Relaxed structures from a DFT study of Al(CH3)F2 adsorbed on Al-terminated NiAl(100)

They can include metastable forms and reference structures, such as a clean host or a free molecule. Learned potentials proposed many of the starting structures, and made any amorphous part.

A slab (Al49CF2H3Ni36), relaxed in rev-vdW-DF2 with the first 48 atoms held:
91
Lattice="10.3862 0 0 -3.9947 9.5872 0 0 0 27.5" pbc="T T F"
Al 1.997 0.4 6
Al 5.992 1.198 6
Al -0.399 1.997 6
Al 3.595 2.796 6
Al 7.59 3.595 6
Al 1.198 4.394 6
Al 5.193 5.193 6
Al -1.198 5.992 6
Al 2.796 6.791 6
Al 6.791 7.59 6
Al 0.399 8.389 6
Al 4.394 9.188 6
Ni 0 0 7.44
Ni 3.995 0.799 7.44
Ni 7.989 1.598 7.44
Ni 1.598 2.397 7.44
Ni 5.593 3.196 7.44
Ni -0.799 3.995 7.44
Ni 3.196 4.794 7.44
Ni 7.19 5.593 7.44
Ni 0.799 6.392 7.44
Ni 4.794 7.19 7.44
Ni -1.598 7.989 7.44
Ni 2.397 8.788 7.44
Al 1.997 0.4 8.881
Al 5.992 1.198 8.881
Al -0.399 1.997 8.881
Al 3.595 2.796 8.881
Al 7.59 3.595 8.881
Al 1.198 4.394 8.881
Al 5.193 5.193 8.881
Al -1.198 5.992 8.881
Al 2.796 6.791 8.881
Al 6.791 7.59 8.881
Al 0.399 8.389 8.881
Al 4.394 9.188 8.881
Ni 0 0 10.321
Ni 3.995 0.799 10.321
Ni 7.989 1.598 10.321
Ni 1.598 2.397 10.321
Ni 5.593 3.196 10.321
Ni -0.799 3.995 10.321
Ni 3.196 4.794 10.321
Ni 7.19 5.593 10.321
Ni 0.799 6.392 10.321
Ni 4.794 7.19 10.321
Ni -1.598 7.989 10.321
Ni 2.397 8.788 10.321
Al 5.2 5.187 11.74
Al 2.788 6.795 11.74
Al 2.019 0.408 11.768
Al 5.993 1.198 11.784
Al -0.4 2.021 11.769
Al 3.583 2.776 11.771
Al 7.598 3.589 11.779
Al 1.184 4.375 11.771
Al -1.199 5.992 11.784
Al 6.797 7.597 11.769
Al 0.391 8.394 11.779
Al 4.398 9.196 11.77
Ni 4.784 7.176 13.14
Ni 0.034 0.051 13.2
Ni 5.56 3.222 13.199
Ni 3.196 4.794 13.166
Ni 7.177 5.597 13.241
Ni 0.835 6.372 13.199
Ni 2.406 8.778 13.241
Ni 4.024 0.791 13.348
Ni 8.026 1.555 13.291
Ni 1.582 2.373 13.335
Ni -0.817 4.018 13.348
Ni -1.651 8.006 13.291
Al 2.04 0.382 14.634
Al 6.028 1.214 14.629
Al -0.431 2.03 14.635
Al 3.606 2.845 14.609
Al 7.523 3.601 14.594
Al 1.239 4.422 14.609
Al 5.161 5.215 14.603
Al -1.198 6.031 14.629
Al 2.828 6.77 14.603
Al 0.43 8.329 14.594
Al 6.695 7.567 14.656
Al 4.41 9.091 14.656
F 1.678 0.226 16.426
F -0.436 1.635 16.427
Al 6.266 9.397 16.777
C 6.087 9.122 18.698
H 6.5 8.148 19
H 5.031 9.143 19.006
H 0.231 0.32 19.255

A slab (Al49CF2H3Ni36), relaxed in rev-vdW-DF2 with the first 48 atoms held:
91
Lattice="10.3862 0 0 -3.9947 9.5872 0 0 0 27.5" pbc="T T F"
Al 1.997 0.4 6
Al 5.992 1.198 6
Al -0.399 1.997 6
Al 3.595 2.796 6
Al 7.59 3.595 6
Al 1.198 4.394 6
Al 5.193 5.193 6
Al -1.198 5.992 6
Al 2.796 6.791 6
Al 6.791 7.59 6
Al 0.399 8.389 6
Al 4.394 9.188 6
Ni 0 0 7.44
Ni 3.995 0.799 7.44
Ni 7.989 1.598 7.44
Ni 1.598 2.397 7.44
Ni 5.593 3.196 7.44
Ni -0.799 3.995 7.44
Ni 3.196 4.794 7.44
Ni 7.19 5.593 7.44
Ni 0.799 6.392 7.44
Ni 4.794 7.19 7.44
Ni -1.598 7.989 7.44
Ni 2.397 8.788 7.44
Al 1.997 0.4 8.881
Al 5.992 1.198 8.881
Al -0.399 1.997 8.881
Al 3.595 2.796 8.881
Al 7.59 3.595 8.881
Al 1.198 4.394 8.881
Al 5.193 5.193 8.881
Al -1.198 5.992 8.881
Al 2.796 6.791 8.881
Al 6.791 7.59 8.881
Al 0.399 8.389 8.881
Al 4.394 9.188 8.881
Ni 0 0 10.321
Ni 3.995 0.799 10.321
Ni 7.989 1.598 10.321
Ni 1.598 2.397 10.321
Ni 5.593 3.196 10.321
Ni -0.799 3.995 10.321
Ni 3.196 4.794 10.321
Ni 7.19 5.593 10.321
Ni 0.799 6.392 10.321
Ni 4.794 7.19 10.321
Ni -1.598 7.989 10.321
Ni 2.397 8.788 10.321
Al 1.991 0.406 11.74
Al 0.408 8.385 11.74
Al 6.006 1.218 11.771
Al -0.407 2.004 11.778
Al 3.608 2.817 11.771
Al 7.591 3.572 11.768
Al 1.198 4.395 11.784
Al 5.171 5.185 11.769
Al -1.202 5.984 11.77
Al 2.805 6.785 11.779
Al 6.784 7.583 11.769
Al 4.395 9.187 11.783
Ni -1.588 8.003 13.14
Ni 3.994 0.798 13.166
Ni 1.631 2.371 13.199
Ni 7.156 5.541 13.2
Ni 0.789 6.402 13.243
Ni 2.361 8.807 13.199
Ni -3.982 9.584 13.239
Ni 8.008 1.573 13.346
Ni 5.609 3.219 13.334
Ni -0.835 4.038 13.29
Ni 3.167 4.801 13.349
Ni 4.847 7.173 13.292
Al 2.029 0.378 14.603
Al 5.952 1.169 14.608
Al -0.332 1.992 14.593
Al 3.585 2.748 14.609
Al 7.623 3.561 14.633
Al 1.163 4.378 14.629
Al 5.152 5.21 14.635
Al 2.766 6.851 14.594
Al 0.368 8.41 14.603
Al 4.394 9.149 14.629
Al -1.216 6.089 14.659
Al 6.886 7.614 14.654
F 7.628 3.949 16.426
F 5.52 5.366 16.426
Al 7.326 5.775 16.777
C 7.504 6.046 18.698
H -1.825 6.062 19.003
H 7.057 7.003 19.008
H 7 5.239 19.254

A slab (Al49CF2H3Ni36), relaxed in rev-vdW-DF2 with the first 48 atoms held:
91
Lattice="10.3862 0 0 -3.9947 9.5872 0 0 0 27.5" pbc="T T F"
Al 1.997 0.4 6
Al 5.992 1.198 6
Al -0.399 1.997 6
Al 3.595 2.796 6
Al 7.59 3.595 6
Al 1.198 4.394 6
Al 5.193 5.193 6
Al -1.198 5.992 6
Al 2.796 6.791 6
Al 6.791 7.59 6
Al 0.399 8.389 6
Al 4.394 9.188 6
Ni 0 0 7.44
Ni 3.995 0.799 7.44
Ni 7.989 1.598 7.44
Ni 1.598 2.397 7.44
Ni 5.593 3.196 7.44
Ni -0.799 3.995 7.44
Ni 3.196 4.794 7.44
Ni 7.19 5.593 7.44
Ni 0.799 6.392 7.44
Ni 4.794 7.19 7.44
Ni -1.598 7.989 7.44
Ni 2.397 8.788 7.44
Al 1.997 0.4 8.881
Al 5.992 1.198 8.881
Al -0.399 1.997 8.881
Al 3.595 2.796 8.881
Al 7.59 3.595 8.881
Al 1.198 4.394 8.881
Al 5.193 5.193 8.881
Al -1.198 5.992 8.881
Al 2.796 6.791 8.881
Al 6.791 7.59 8.881
Al 0.399 8.389 8.881
Al 4.394 9.188 8.881
Ni 0 0 10.321
Ni 3.995 0.799 10.321
Ni 7.989 1.598 10.321
Ni 1.598 2.397 10.321
Ni 5.593 3.196 10.321
Ni -0.799 3.995 10.321
Ni 3.196 4.794 10.321
Ni 7.19 5.593 10.321
Ni 0.799 6.392 10.321
Ni 4.794 7.19 10.321
Ni -1.598 7.989 10.321
Ni 2.397 8.788 10.321
Al 3.588 2.813 11.749
Al 1.986 0.381 11.768
Al 5.986 1.172 11.753
Al -0.399 1.991 11.754
Al 7.593 3.614 11.767
Al 1.198 4.418 11.767
Al 5.202 5.194 11.755
Al -1.178 6.011 11.797
Al 2.795 6.788 11.767
Al 6.805 7.582 11.774
Al 0.383 8.375 11.795
Al 4.391 9.183 11.784
Ni 3.952 0.827 13.2
Ni 7.976 1.615 13.216
Ni 1.601 2.412 13.172
Ni 5.591 3.14 13.164
Ni -0.789 3.977 13.21
Ni 4.802 7.189 13.246
Ni 3.181 4.821 13.287
Ni 7.238 5.631 13.32
Ni 2.401 8.754 13.266
Ni 6.378 9.555 13.252
Ni 0.876 6.405 13.355
Ni -1.645 7.993 13.373
Al 5.226 5.1 14.503
Al 1.972 0.461 14.61
Al 5.956 1.197 14.595
Al -0.382 1.998 14.59
Al 3.592 2.803 14.604
Al 7.589 3.576 14.609
Al 1.189 4.348 14.613
Al -1.137 5.963 14.632
Al 0.386 8.446 14.62
Al 2.873 6.802 14.686
Al 6.732 7.585 14.689
Al 4.363 9.317 14.677
F 3.327 6.845 16.489
F 6.286 7.455 16.491
Al 4.594 8.184 16.931
C 4.565 8.31 18.875
H 3.582 8.642 19.242
H 5.317 9.024 19.243
H 4.781 7.332 19.334
